DFT results

Calculations on thallium chromium bromide (TlCrBr3) (space group C2/c, monoclinic) with r2SCAN yield a calculated density of 5.45 g/cm³, a signed distance to the hull of all other phases (positive above) of 6 meV per atom and a crystal binding energy relative to isolated atoms of 2.91 eV per atom. With r2SCAN, we obtain for Pd5Ag3Sn2 intermetallic (space group I4/m, tetragonal) a shear elastic modulus of 21 GPa and a Young's modulus of elasticity of 61 GPa. With r2SCAN, we obtain for yttrium rhodium palladium phosphide (YRhPdP2) (space group I-4m2, tetragonal) a cell volume per atom of 16.0 Å³ per atom. Calculations on BeSO4 (space group F-43m) with r2SCAN yield a formation enthalpy of -1.90 eV per atom. Experimentally, BeSO4 (I-4) has a formation enthalpy of -1205.2 kJ/mol (298 K). Calculations on RbAlMo2O8 (space group P-3m1) with PBEsol yield a formation enthalpy of -2.30 eV per atom. With r2SCAN, we obtain for cesium manganese chromium oxide (Cs2MnCrO4) (space group I-4, tetragonal) a conduction band edge spin splitting of 0.84 eV. With r2SCAN, we obtain for YIrSn intermetallic (space group P-62m, hexagonal) (non-spin-polarized) a calculated density of 10.49 g/cm³, a crystal binding energy relative to isolated atoms of 5.74 eV per atom and a N(EF) of 0.79 per eV per atom. Calculations on magnesium lead arsenide (Mg2PbAs2) (space group P-3m1, trigonal) with r2SCAN+rVV10 yield a net magnetization of 0.00 μ_B/atom. With r2SCAN, we obtain for LiCd4As3 (space group Cm) a calculated density of 5.90 g/cm³, a crystal binding energy relative to isolated atoms of 2.11 eV per atom and a N(EF) of 0.004 per eV per atom. With r2SCAN, we obtain for manganese(III) arsenate (space group Cmcm, orthorhombic) a calculated density of 4.63 g/cm³ and a crystal binding energy relative to isolated atoms of 4.54 eV per atom. With PBEsol+U+V, we obtain for strontium niobium molybdenum oxide (Sr2NbMoO6) (space group P21/c, monoclinic) (element: Mo) a mean linear-response U of 4.82 eV, a mean extended Hubbard parameter V for metal–ligand pairs (linear response) of 1.29 eV and a d-orbital contribution to the valence band maximum from PBEsol+U+V of 51 %. With PBEsol+DMFT at 600 K, paramagnetic, we obtain for CsNiCl3-type rubidium cobalt trichloride a maximum DMFT instantaneous local moment √⟨m_z²⟩ of 2.89 μB, a maximum persistent local moment μ_loc (one Cartesian component, paramagnetic DMFT) of 2.9 μB and a paramagnetic DFT+DMFT gap of 4.1 eV. With r2SCAN+rVV10, we obtain for PBr4Cl5 (space group P1) a calculated density of 2.86 g/cm³, a signed distance to the hull of all other phases (positive above) of 24 meV per atom and a crystal binding energy relative to isolated atoms of 2.08 eV per atom. With HSE06, we obtain for Cl5Ge2K (space group I4/mcm, tetragonal) a calculated electronic band gap of 3.49 eV. Calculations on Ag2Br6Ge (space group R-3, rhombohedral) with HSE06 yield a calculated Eg (direct) of 1.75 eV. Calculations on gadolinium molybdenum oxide (Gd2MoO6) (space group Ccce, orthorhombic) with r2SCAN yield a net magnetization of 0.00 μ_B/atom.